crystal	space group	system	method	result
AgCuMgSnTe4	I-4, tetragonal	+2% uniaxial strain along [001]	r2SCAN+D3(BJ)-ATM	energy relative to the unstrained cell 1.120 meV/atom; uniaxial stress, positive in tension 0.589 GPa
MgZn2S3	I-4m2, tetragonal	+0.75% shear strain between [001] and [110]	DFT (PBEsol)	energy relative to the unstrained cell 0.126 meV/atom; shear stress 0.266 GPa
GaAl3N4	C2/m	-1% biaxial strain in the (001) plane	r2SCAN meta-GGA	energy relative to the unstrained cell 3.279 meV/atom; mean in-plane stress, positive in tension -6.023 GPa
chalcopyrite beryllium silicon nitride	-	+1% biaxial strain in the (110) plane	PET-MAD-S 1.6 (machine-learned potential)	energy relative to the unstrained cell 3.137 meV/atom; mean in-plane stress, positive in tension 5.758 GPa
BaCu2GeS3Se	P1, triclinic	-2% biaxial strain in the (100) plane	r2SCAN+D3(BJ)	energy relative to the unstrained cell 3.575 meV/atom; mean in-plane stress, positive in tension -1.526 GPa
LaOsSi3	I4mm, tetragonal	-2% biaxial strain in the (001) plane	PET-OMat-S (machine-learned potential)	energy relative to the unstrained cell 9.901 meV/atom; mean in-plane stress, positive in tension -4.386 GPa
Pb5S2Se2Te	R3m, rhombohedral	-2% uniaxial strain along [0001]	AM05	energy relative to the unstrained cell 1.683 meV/atom; uniaxial stress, positive in tension -0.924 GPa
weberite-type La3TaO7	Cmcm	-3% uniaxial strain along [010]	r2SCAN meta-GGA	energy relative to the unstrained cell 6.322 meV/atom; uniaxial stress, positive in tension -4.575 GPa
Si7C	Pmm2	-2.4% uniaxial strain along [100]	HSE03	energy relative to the unstrained cell 5.887 meV/atom; uniaxial stress, positive in tension -4.815 GPa
wurtzite ZnO	P63mc	+4.5% shear strain between [1-100] and [11-20]	DFT-LDA	energy relative to the unstrained cell 3.024 meV/atom; shear stress 1.831 GPa
GaAl3BP5	R3m, rhombohedral	+2% biaxial strain in the (0001) plane, other dimensions held	DFT (PBEsol)	energy relative to the unstrained cell 9.696 meV/atom; mean in-plane stress, positive in tension 4.008 GPa
CaSnTe2	P4/mmm, tetragonal	-4.5% biaxial strain in the (001) plane, other dimensions held	DFT-LDA	energy relative to the unstrained cell 60.93 meV/atom; mean in-plane stress, positive in tension -8.096 GPa